First-principles data

At the DD-PBE0 level, trigonal Hf2CN4 (P-3m1, #164) (-1% uniaxial strain along [0001]) shows a calculated bandgap energy of 3.60 eV.

According to HSE06, TlSbTeO6 (P312) (+2% biaxial strain in the (0001) plane, other dimensions held) has a calculated smallest direct gap of 2.857 eV.

At the HSE06 level, monoclinic ordered ZnGe0.5Si0.5SbAs (C2, #5) shows a mean atomic volume of 25.1 A^3/atom.

According to HSE06, tetragonal TaRh2Al3 (P4/mmm, #123) has an E_f of -0.99 eV atom⁻¹.